At the DFT-r2SCAN level, C at the Cu(111)/N-terminated wurtzite AlN(000-1) coincidence interface (most stable interstitial site, one solute atom per 0.72 nm², matched at 13:9 surface cells, rotated by 13.9°, AlN strained by -2.2% and -2.2%) (remark: not checked against measurements; an idealized interface, with no sites tried inside the AlN) shows a segregation energy with respect to the interstitial solute in bulk Cu (negative if bound) of -0.58 eV.